DFT results

r²SCAN gives scandium niobate in C2/m, monoclinic (+1.6% biaxial strain in the (001) plane) an energy relative to the unstrained cell of 7.628 meV/atom and a mean in-plane stress, positive in tension of 5.381 GPa. rigid-ion Morse (force field) gives 3R-copper aluminum oxide (+2% uniaxial strain along [0001], other dimensions held) an energy relative to the unstrained cell of 8.824 meV/atom and a uniaxial stress, positive in tension of 13.82 GPa. GGA-PBEsol gives wurtzite BeS in P63mc (+2% biaxial strain in the (0001) plane) an energy relative to the unstrained cell of 7.836 meV/atom and a mean in-plane stress, positive in tension of 4.347 GPa. GGA-PBEsol gives Pb₄Se₂STe in Cm, monoclinic (+2% uniaxial strain along [001], other dimensions held) an energy relative to the unstrained cell of 2.966 meV/atom and a uniaxial stress, positive in tension of 1.617 GPa. MS0 gives Sc₃As₂S in Immm, orthorhombic (-3% biaxial strain in the (100) plane, other dimensions held) an energy relative to the unstrained cell of 29.92 meV/atom and a mean in-plane stress, positive in tension of -7.840 GPa. SevenNet-l3i5 (machine-learned potential) predicts that Ti2Se in P63/mmc (-3.6% biaxial strain in the (0001) plane) has an energy relative to the unstrained cell of 23.83 meV/atom and a mean in-plane stress, positive in tension of -6.140 GPa. LDA predicts that Ga₄PAsSb₂ in Pmm2, orthorhombic (-0.75% uniaxial strain along [010]) has an energy relative to the unstrained cell of 0.433 meV/atom and a uniaxial stress, positive in tension of -0.714 GPa. HSE03 predicts that Sc₄PSe₃ in Pm3̄m, cubic (+2% biaxial strain in the (111) plane) has an energy relative to the unstrained cell of 7.057 meV/atom and a mean in-plane stress, positive in tension of 2.844 GPa. GFN1-xTB (tight binding) predicts that Pd in Fm-3m (+2.4% uniaxial strain along [110]) has an energy relative to the unstrained cell of -0.240 meV/atom and a uniaxial stress, positive in tension of 0.663 GPa. GGA-PBEsol gives ilmenite lithium niobate (+1.5% shear strain between [1-100] and [11-20]) an energy relative to the unstrained cell of 0.429 meV/atom and a shear stress of 0.828 GPa. GFN1-xTB (tight binding) gives ordered Sn₀.₂₅Si₀.₂₅Ge₀.₅ in P3m1, trigonal (+2% biaxial strain in the (0001) plane) an energy relative to the unstrained cell of 7.394 meV/atom and a mean in-plane stress, positive in tension of 2.268 GPa. rev-vdW-DF2 gives 1T-hafnium diselenide (-2.4% uniaxial strain along [11-20]) an energy relative to the unstrained cell of 5.783 meV/atom and a uniaxial stress, positive in tension of -2.892 GPa.